Simulation summary

r2SCAN+rVV10 with HSE06 band edges run on film of rock-salt MgO (100) on cubic CdTe (110), fit 2 finished: valence band offset of MgO with respect to CdTe = -1.13 eV, conduction band offset of MgO with respect to CdTe = 4.28 eV